DFT results

* one potassium atom on free-standing monolayer 1H-MoSe2 with oxygen in place of one selenium of the upper face: r2SCAN+rVV10 (remark: not checked against measurements) barrier to pass through the sheet from where it lands (from above) 7.65 eV, barrier to pass through the sheet from where it lands (from below) 7.06 eV
* C4H4O4²⁻(aq), singlet; ligand, in any protonation state: succinate: ωB97M-V/SMD//B3LYP-D4 with 12 explicit outer waters mean total intrinsic atomic orbital charge on the outer waters -0.64 e
* β-Si3N4(0001) slab carrying 6.0 OH and 6.0 NH surface groups per nm², reaction O-H* + MoO2Br2 → O-MoO2Br* + HBr, A = 1.50 nm² per cell: HSE06-D3(BJ)//r2SCAN+rVV10 (remark: r2SCAN+rVV10 missed its lab check on barriers; the slab has a lower form) activation barrier (from the adsorbed state) 0.98 eV, transition-state energy (relative to the separated reactants) 0.07 eV
* sphalerite-structure Al0.83Sc0.17N:Ga (50 at.% of cations), cell and ions relaxed to zero stress, single Ga24Al16Sc8N48 SQS cell: r2SCAN lattice constant a 4.518 Å
* the gas-phase dissociative ionization e⁻ + SnEt2Cl2 → SnEt2Cl⁺ + Cl + 2 e⁻: B2GP-PLYP-D3(BJ)//ωB97X-D3(BJ) (remark: not checked against measurements) thermochemical threshold energy at 0 K 10.76 eV
* gas-phase reaction AlH3(CO) → AlH3 + CO: CCSD(T)//PBE0-D3(BJ) bond dissociation enthalpy at 298 K 39.5 kJ/mol
* gas-phase reaction [InMe2(SMe)]2 → 2 InMe2(SMe): a collision-limit estimate on PBE0-D3(BJ) (remark: not checked against measurements) log10 of an upper bound on the high-pressure rate constant in s⁻¹ (200 °C) 2.8, log10 of an upper bound on the high-pressure rate constant in s⁻¹ (300 °C) 5.7, log10 of an upper bound on the high-pressure rate constant in s⁻¹ (400 °C) 7.8
* the reaction C2H5* → CH3* + CH2* on Al-terminated Al3Ti(110): r2SCAN+rVV10//rev-vdW-DF2 (remark: not checked against measurements) reaction energy (each species adsorbed separately) 0.12 eV